PBE predicts that Hf5GeN8 (space group R-3m) has an E_form of -1.19 eV per atom.

PBE+D3(BJ) predicts that ordered CuS0.5Se0.5 (space group P3m1) has an average volume per atom of 17.8 Å³ per atom.

PBE+D3(BJ) predicts that Ti2SeS2Te (space group P3m1) has an average volume per atom of 20.8 Å³ per atom.

r2SCAN+rVV10 predicts that the (11-20) surface plane of BaSn5 (space group P6/mmm) (film 10.7 angstroms in thickness) has a calculated Eg of 0.00 eV. In the lab, bulk BaSn5 (hP6-BaSn5 type, P6/mmm) shows a band gap of 0 eV (a metal, no gap).